Computed values

| formula | symmetry | theory | elastic constant C44 [GPa] | Poisson's ratio (Hill average) | longitudinal speed of sound in a polycrystal [km/s] | transverse speed of sound in a polycrystal [km/s] | elastic Debye temperature [K] |
|---|---|---|---|---|---|---|---|
| Mo2P | I4/mcm | PET-OMAD-S (machine-learned potential) | 81.13 | 0.332 | 6.530 | 3.275 | 456.4 |